{"compound": "isolated Mn adatom on Al(100)", "method": "transition-state theory on r²SCAN+rVV10", "remark": "this method missed its lab check on barriers; the prefactor is assumed, and may be tenfold off", "surface exchange rate per path for the adatom at 25 °C [s⁻¹]": 5.1e+07, "surface exchange rate per path for the adatom at 100 °C [s⁻¹]": 5.3e+08, "surface exchange rate per path for the adatom at 250 °C [s⁻¹]": 7.8e+09, "surface exchange rate per path for the adatom at 400 °C [s⁻¹]": 3.5e+10}
{"compound": "a single Al adatom on Cu(110)", "method": "transition-state theory on PBEsol with r²SCAN+rVV10's prefactor", "remark": "the same calculation in r2SCAN+rVV10 missed its lab check on barriers; the prefactor is assumed, and may be tenfold off", "surface exchange rate per path for the adatom at 25 °C [s⁻¹]": 4.1e+08, "surface exchange rate per path for the adatom at 100 °C [s⁻¹]": 2.5e+09, "surface exchange rate per path for the adatom at 250 °C [s⁻¹]": 2e+10, "surface exchange rate per path for the adatom at 400 °C [s⁻¹]": 6.4e+10}
{"compound": "isolated Si adatom on Ag(110)", "method": "transition-state theory on PBEsol with r²SCAN+rVV10's prefactor", "remark": "the same calculation in r2SCAN+rVV10 missed its lab check on barriers; the prefactor is assumed, and may be tenfold off", "surface exchange rate per path for the adatom at 25 °C [s⁻¹]": 2.9e+07, "surface exchange rate per path for the adatom at 100 °C [s⁻¹]": 3.1e+08, "surface exchange rate per path for the adatom at 250 °C [s⁻¹]": 4.5e+09, "surface exchange rate per path for the adatom at 400 °C [s⁻¹]": 2e+10}
{"compound": "W/Au(111) (single adatom, 3% biaxial compression)", "method": "transition-state theory on PBEsol with r²SCAN+rVV10's prefactor", "remark": "not checked against measurements; the adatom is metastable, as it's lower once it enters or rearranges the surface; the prefactor is assumed, and may be tenfold off", "surface exchange rate per path for the adatom at 25 °C [s⁻¹]": 7.1e+06, "surface exchange rate per path for the adatom at 100 °C [s⁻¹]": 8.7e+07, "surface exchange rate per path for the adatom at 250 °C [s⁻¹]": 1.5e+09, "surface exchange rate per path for the adatom at 400 °C [s⁻¹]": 7.3e+09}
{"compound": "isolated Ni adatom on Fe(100)", "method": "transition-state theory on RPBE", "remark": "the same calculation in r2SCAN+rVV10 missed its lab check on barriers; the prefactor is assumed, and may be tenfold off", "surface exchange rate per path for the adatom at 25 °C [s⁻¹]": 0.064, "surface exchange rate per path for the adatom at 100 °C [s⁻¹]": 36, "surface exchange rate per path for the adatom at 250 °C [s⁻¹]": 49000, "surface exchange rate per path for the adatom at 400 °C [s⁻¹]": 2.7e+06}